crystal, symmetry, case, theory, remark, result
(110)-oriented MgCO3 surface, "Pnma, No. 62", film 9.4 angstroms in thickness, DFT (PBE), -, average distance from each atom to its closest neighbor 1.440 angstrom; vertical distance between the film's topmost and bottommost nuclei 9.098 angstrom; minimum nearest-neighbour distance 1.259 angstrom
PtHfS4, "P2/m, No. 10", "nanosheet, 2L", r²SCAN+D3(BJ), "doubtful: the cells may differ in a second way, such as a distortion that only some of them made, so their differences needn't come from the stated change", average distance from each atom to its closest neighbor 2.423 angstrom; z_max − z_min of the atomic positions 8.748 angstrom; avg. interlayer spacing 5.754 angstrom
(100)-oriented NiZrSi2 surface, "Pmn21, No. 31", film 5.8 angstroms in thickness, DFT (PBEsol), -, average distance from each atom to its closest neighbor 2.427 angstrom; vertical distance between the film's topmost and bottommost nuclei 4.120 angstrom; minimum nearest-neighbour distance 2.279 angstrom
(110)-oriented zinc-blende AlSb surface, -, film 6.6 angstroms in thickness, r2SCAN meta-GGA, -, average distance from each atom to its closest neighbor 2.666 angstrom; vertical distance between the film's topmost and bottommost nuclei 4.871 angstrom; minimum nearest-neighbour distance 2.654 angstrom
(010)-oriented NiCoGeSi surface, "Pmc21, No. 26", film 5.8 angstroms in thickness, DFT (PBEsol), -, average distance from each atom to its closest neighbor 2.244 angstrom; vertical distance between the film's topmost and bottommost nuclei 4.508 angstrom; minimum nearest-neighbour distance 2.212 angstrom
(001)-oriented Al2CuAg2 surface, "Immm, No. 71", film 6.8 angstroms in thickness, DFT (PBE), -, average distance from each atom to its closest neighbor 2.665 angstrom; vertical distance between the film's topmost and bottommost nuclei 5.250 angstrom; minimum nearest-neighbour distance 2.625 angstrom
(100)-oriented NbCrO4 surface, "I-4m2, No. 119", film 5.8 angstroms in thickness, r2SCAN meta-GGA, -, average distance from each atom to its closest neighbor 1.893 angstrom; vertical distance between the film's topmost and bottommost nuclei 4.458 angstrom; minimum nearest-neighbour distance 1.803 angstrom
(10-10)-oriented Zr3Nb2HfC3N3 surface, "P31m, No. 157", film 9.5 angstroms in thickness, DFT (PBE), -, average distance from each atom to its closest neighbor 2.160 angstrom; vertical distance between the film's topmost and bottommost nuclei 8.021 angstrom; minimum nearest-neighbour distance 2.021 angstrom